Q: What does PET-OMat-S (machine-learned potential) give for Fe$_6$PdPt (P4/mmm)?
A: The lowest q = 0 optical phonon frequency ν$_{opt}$ (minus sign if imaginary) is 87.99 1/cm.

Q: What does DFT-PBE give for Pt$_2$Rh (P$\bar{3}$m1)?
A: The lowest q = 0 optical phonon frequency ν$_{opt}$ (minus sign if imaginary) is 73.60 1/cm.